Calculated properties

Task: estimate the PBEsol on HSE06 bands + SOC result for BAs (space group R-3m) (remark: doubtful).
Answer: directionally averaged electron mobility at 300 K 1356 cm²/(V s), c-axis electron mobility at 300 K 2343 cm²/(V s), μ_h (300 K, directional average) 2156 cm²/(V s), μ_h in the basal plane at 300 K 2346 cm²/(V s) and hole mobility μ_h along [001] at 300 K 1777 cm²/(V s)

Task: estimate the PBEsol result for tetragonal Hf2Pt2AlSb (space group No. 122) (remark: doubtful).
Answer: ε(0) 20.8

Q: What does HSE12s give for cubic Li2MgZn (space group No. 225)?
A: The minimum optical phonon frequency ω_min at the Γ point (imaginary modes negative) is 133.1 cm⁻¹.

Task: estimate the PBEsol result for AgCu2I4 (space group P-42m) (+1.2% biaxial strain in the (001) plane) (remark: without LO-TO splitting).
Answer: ω_max(Γ) 165 cm⁻¹

Q: What does PBEsol+DMFT give for Ba2RhTaO6 (space group Fm-3m)?
A: The largest paramagnetic-state d-shell local moment at long times is 0.020 μ_B and the largest unscreened (instantaneous) d-shell local moment is 1.016 μ_B.

Task: estimate the r2SCAN result for BaNiSe3 (space group P63/mmc).
Answer: E_f -1.03 eV/atom

Task: estimate the HSE06 result for ScNbW4 (space group F-43m) (on the lattice of ScZrW4).
Answer: electronic density of states near the Fermi level (within about 0.2 eV) 0.283 states/eV per atom

Task: estimate the r²SCAN+SOC result for monoclinic Ta6C5 (space group No. 12).
Answer: cell volume per atom 11.9 Å³ per atom